DFT results

PET-OMAD-S (machine-learned potential) predicts that TlPS₂TeSe [No. 1] has a bulk modulus of 19 GPa.